bixbyite diindium trioxide in Ia-3, cubic, O_i–O_i center, C1 geometry, q = -2; RPBE at r2SCAN's lattice; shortest O–O bond length at the defect (80-site supercell, single k-point) 1.511 Å; mean oxygen–indium neighbour distance (4 neighbours), defect's O nearest to In, 80-site cell, single-k-point sampling 2.153 Å